Simulation summary

compound & space group & functional & result \\
\hline
rhombohedral Y$_4$P$_2$Se & R-3m, rhombohedral & r²SCAN+rVV10 & area-normalized exfoliation energy 122.1 meV/Å²; exfoliation energy 237 meV atom⁻¹; monolayer density of states at the Fermi level 0.53 per eV per atom; monolayer work function 3.46 eV; net magnetisation M of the isolated layer 2.41 μB per formula unit \\
hexagonal WSe$_2$ (tungsten(IV) selenide) & P6$_3$/mmc, hexagonal & r²SCAN+rVV10 & area-normalized exfoliation energy 22.8 meV/Å²; exfoliation energy 72 meV atom⁻¹; monolayer ionization energy 5.35 eV; monolayer electron affinity 3.65 eV \\
orthorhombic TiTe$_3$ (titanium tritelluride) & Cmcm, orthorhombic & r²SCAN+rVV10 & area-normalized exfoliation energy 23.2 meV/Å²; exfoliation energy 64 meV atom⁻¹; E$_{exf}$ (lower-energy stacking) 25.1 meV/Å²; monolayer density of states at the Fermi level 0.37 per eV per atom; monolayer work function 4.90 eV \\
monoclinic Ag$_3$MgCl$_8$ & C2/m, monoclinic & r²SCAN+rVV10 & area-normalized exfoliation energy 13.6 meV/Å²; exfoliation energy 56 meV atom⁻¹; monolayer density of states at the Fermi level 0.39 per eV per atom; monolayer work function 7.06 eV; net magnetisation M of the isolated layer 2.78 μB per formula unit \\
trigonal PtCr$_2$Te$_6$ & P-31m, trigonal & r²SCAN+rVV10 & area-normalized exfoliation energy 23.2 meV/Å²; exfoliation energy 104 meV atom⁻¹; exfoliation energy without layer relaxation 34.1 meV/Å²; E$_{exf}$ (lower-energy stacking) 23.9 meV/Å²; monolayer density of states at the Fermi level 0.27 per eV per atom \\
rhombohedral Sb$_2$Te$_2$Se & R3m, rhombohedral & r²SCAN+rVV10 & area-normalized exfoliation energy 21.5 meV/Å²; exfoliation energy 66 meV atom⁻¹; vacuum level shift ΔE$_{vac}$ across the layer 0.57 eV; monolayer thickness between outermost atomic centers 7.26 Å \\
monoclinic Bi$_2$MoO$_4$(TeO$_3$)$_2$ & C2/c, monoclinic & r²SCAN+rVV10 & area-normalized exfoliation energy 51.5 meV/Å²; exfoliation energy 117 meV atom⁻¹; monolayer ionization energy 6.14 eV; monolayer electron affinity 3.11 eV \\
triclinic C$_{14}$H$_{15}$O$_{22}$S$_4$Sc$_3$ & P-1, triclinic & r²SCAN+rVV10 & area-normalized exfoliation energy 25.1 meV/Å²; exfoliation energy 38 meV atom⁻¹; exfoliation energy without layer relaxation 38.4 meV/Å²; monolayer ionization energy 8.01 eV \\
Pt2VS6 & P-1 & r²SCAN+rVV10 & area-normalized exfoliation energy 20.5 meV/Å²; exfoliation energy 70 meV atom⁻¹; E$_{exf}$ (lower-energy stacking) 21.0 meV/Å² \\
triclinic KS$_2$F$_9$ & P-1, triclinic & r²SCAN+rVV10 & area-normalized exfoliation energy 12.0 meV/Å²; exfoliation energy 19 meV atom⁻¹; exfoliation energy without layer relaxation 14.6 meV/Å²; monolayer ionization energy 7.94 eV \\
rhombohedral CrCl$_3$ (chromic chloride) & R-3, rhombohedral & r²SCAN+U+rVV10 & area-normalized exfoliation energy 13.0 meV/Å²; exfoliation energy 50 meV atom⁻¹; monolayer ionization energy 7.72 eV; monolayer electron affinity 4.90 eV \\
monoclinic ordered Hg$_{0.5}$Cd$_{0.5}$S & P2$_1$/m, monoclinic & r²SCAN+rVV10 & area-normalized exfoliation energy 32.6 meV/Å²; exfoliation energy 102 meV atom⁻¹; monolayer ionization energy 5.92 eV; monolayer electron affinity 4.43 eV \\
orthorhombic ZrTe$_3$ (zirconium tritelluride) & Cmcm, orthorhombic & r²SCAN+rVV10 & area-normalized exfoliation energy 21.6 meV/Å²; exfoliation energy 63 meV atom⁻¹; E$_{exf}$ (lower-energy stacking) 23.7 meV/Å²; monolayer density of states at the Fermi level 0.32 per eV per atom; monolayer work function 5.10 eV \\
YPTeS3 & P-1 & r²SCAN+rVV10 & area-normalized exfoliation energy 13.3 meV/Å²; exfoliation energy 48 meV atom⁻¹; monolayer ionization energy 6.01 eV \\
monoclinic PdSb$_2$S$_4$ & P2$_1$/c, monoclinic & r²SCAN+rVV10 & area-normalized exfoliation energy 26.0 meV/Å²; exfoliation energy 139 meV atom⁻¹; monolayer ionization energy 5.85 eV \\
tetragonal InF (indium(I) fluoride) & P4/nmm, tetragonal & r²SCAN+rVV10 & area-normalized exfoliation energy 28.9 meV/Å²; exfoliation energy 109 meV atom⁻¹; monolayer ionization energy 5.41 eV; monolayer electron affinity 2.93 eV \\
rhombohedral Na$_2$Sn(OH)$_6$ (disodium tin hexahydroxide) & R-3, rhombohedral & r²SCAN+rVV10 & area-normalized exfoliation energy 30.6 meV/Å²; exfoliation energy 61 meV atom⁻¹; exfoliation energy without layer relaxation 39.6 meV/Å² \\
CdSnSCl2 & No. 63 & r²SCAN+rVV10 & area-normalized exfoliation energy 24.8 meV/Å²; exfoliation energy 94 meV atom⁻¹; exfoliation energy without layer relaxation 30.5 meV/Å²; monolayer ionization energy 6.42 eV \\
tetragonal LaPuO$_2$I$_2$ & P4mm, tetragonal & r²SCAN+rVV10 & area-normalized exfoliation energy 16.6 meV/Å²; exfoliation energy 46 meV atom⁻¹; vacuum level shift ΔE$_{vac}$ across the layer 0.23 eV \\
rhombohedral GeP$_2$S$_6$ & R3, rhombohedral & r²SCAN+rVV10 & area-normalized exfoliation energy 17.3 meV/Å²; exfoliation energy 58 meV atom⁻¹; monolayer ionization energy 6.47 eV; monolayer electron affinity 5.11 eV; monolayer thickness between outermost atomic centers 3.19 Å \\
tetragonal BaCoGe & P4/nmm, tetragonal & r²SCAN+rVV10 & area-normalized exfoliation energy 40.9 meV/Å²; exfoliation energy 115 meV atom⁻¹; monolayer density of states at the Fermi level 0.69 per eV per atom; monolayer work function 2.74 eV; net magnetisation M of the isolated layer 0.39 μB per formula unit \\
trigonal Li$_2$OsBr$_6$ & P-31m, trigonal & r²SCAN+rVV10 & area-normalized exfoliation energy 12.5 meV/Å²; exfoliation energy 51 meV atom⁻¹; E$_{exf}$ (lower-energy stacking) 13.7 meV/Å²; monolayer ionization energy 6.22 eV \\
monoclinic VMo$_2$Te$_6$ & C2/m, monoclinic & r²SCAN+rVV10 & area-normalized exfoliation energy 22.7 meV/Å²; exfoliation energy 87 meV atom⁻¹; E$_{exf}$ (lower-energy stacking) 23.3 meV/Å²; monolayer density of states at the Fermi level 0.39 per eV per atom; monolayer work function 4.96 eV \\
monoclinic Sr$_6$NiIr & C2/m, monoclinic & r²SCAN+rVV10 & area-normalized exfoliation energy 40.2 meV/Å²; exfoliation energy 258 meV atom⁻¹; monolayer density of states at the Fermi level 0.33 per eV per atom; monolayer work function 2.49 eV; monolayer thickness between outermost atomic centers 3.90 Å \\
MnI2 & P-3m1 & r²SCAN+U+rVV10 & area-normalized exfoliation energy 13.0 meV/Å²; exfoliation energy 64 meV atom⁻¹; monolayer ionization energy 6.16 eV \\
KB5O6(OH)4·2H2O & Aea2 & r²SCAN+rVV10 & area-normalized exfoliation energy 32.3 meV/Å²; exfoliation energy 60 meV atom⁻¹; exfoliation energy without layer relaxation 40.1 meV/Å²; monolayer ionization energy 6.94 eV; monolayer electron affinity 1.00 eV \\
hexagonal VS$_2$ (vanadium(IV) sulfide) & P6$_3$/mmc, hexagonal & r²SCAN+rVV10 & area-normalized exfoliation energy 14.4 meV/Å²; exfoliation energy 44 meV atom⁻¹; E$_{exf}$ (lower-energy stacking) 22.0 meV/Å²; monolayer ionization energy 5.72 eV \\
rhombohedral Sb$_2$PoSe$_2$ & R3m, rhombohedral & r²SCAN+rVV10 & area-normalized exfoliation energy 25.9 meV/Å²; exfoliation energy 78 meV atom⁻¹; vacuum level shift ΔE$_{vac}$ across the layer 1.01 eV; monolayer thickness between outermost atomic centers 7.00 Å \\
AuTiF6 & C2/m & r²SCAN+U+rVV10 & area-normalized exfoliation energy 20.2 meV/Å²; exfoliation energy 74 meV atom⁻¹; exfoliation energy without layer relaxation 27.1 meV/Å² \\
triclinic PtTeBr$_2$ & P-1, triclinic & r²SCAN+rVV10 & area-normalized exfoliation energy 20.4 meV/Å²; exfoliation energy 70 meV atom⁻¹; monolayer ionization energy 6.76 eV \\
rhombohedral BaSrPtAl & R3m, rhombohedral & r²SCAN+rVV10 & area-normalized exfoliation energy 38.6 meV/Å²; exfoliation energy 159 meV atom⁻¹; monolayer density of states at the Fermi level 0.94 per eV per atom; vacuum level shift ΔE$_{vac}$ across the layer 0.02 eV; net magnetisation M of the isolated layer 0.31 μB per formula unit \\
trigonal CuInP$_2$Se$_6$ (copper indium phosphorus selenide) & P-31c, trigonal & r²SCAN+rVV10 & area-normalized exfoliation energy 17.5 meV/Å²; exfoliation energy 62 meV atom⁻¹; monolayer ionization energy 5.22 eV; monolayer electron affinity 4.30 eV \\